1. K2Co3V2O8(OH)2 (C2/m, monoclinic): r²SCAN+U shifted to the HSE06 gap refractive index extrapolated to infinite wavelength 1.96, high-frequency relative permittivity 3.84, n(589 nm) 2.02, long-wavelength birefringence 0.021, birefringence at 589 nm 0.026, reciprocal dispersive power 20